Task: estimate the r2SCAN result for the neutral Ag vacancy (VAg) in Ag2CdGeTe4 (I-4) (Ag-rich).
Answer: formation energy 0.42 eV

Q: What does r2SCAN give for the neutral Si vacancy (VSi) in Ti5Si2C3 MAX phase (Si-rich)?
A: The formation energy is 2.06 eV.